* Pb3ZrTi2O9 in Cmm2: PBE lattice constant a 5.568 Å, lattice constant b 16.71 Å, lattice constant c 4.615 Å
* WGeSi, (100) film, about 8 Å thick: PBEsol lattice constant a 3.252 Å, lattice constant b 8.003 Å, mean distance to the nearest neighbour 2.578 Å, height between the outermost atoms 6.691 Å
* Sn5Si3 in P-43m, Al substituting for Si, 1 in 12: PBEsol lattice constant a 6.137 Å, mean distance from the doped site to its 4 nearest neighbours 2.659 Å, change in volume per atom 0.459 %
* TiZnGa2 in P4/mmm, Mg_Zn center, 1 out of 8: PBE lattice constant a 3.985 Å, lattice constant c 3.886 Å, mean distance from the doped site to its 12 nearest neighbours 2.823 Å, change in volume per atom 0.950 %